* low-cristobalite SiO2(101) (single-silanol coverage: 4.9 nm⁻²), band of the symmetric C-H stretch of CH3 bonded to Si (3 modes per cell) at the reacting site before the step O-SiMe3* + GaMe3 → O-GaMe2* + SiMe4 (earlier: SiMe3(NMe2) binds at O-H and loses NMe2 as HNMe2), cell area 1.6 nm²: PBEsol (remark: not checked against measurements; rough, from few k-points) infrared intensity (per cell, summed over both in-plane directions) 6.9 km/mol
* β-Si3N4(0001) covered with NH2 (6.0 nm⁻²) and NH (6.0 nm⁻²), band of the antisymmetric N-H stretch of NH2 bonded to Hf (one mode per cell) at the reacting site before the step N-HfCl2(NH2)* + NH3 → N-HfCl(NH2)2* + HCl (earlier: HfCl4 binds at N-H and loses Cl as HCl, then NH3 replaces the grafted group's Cl with NH2, releasing HCl), cell area 1.5 nm²: PBEsol (remark: not checked against measurements; rough, from few k-points) infrared intensity (per cell, summed over both in-plane directions) 0.5 km/mol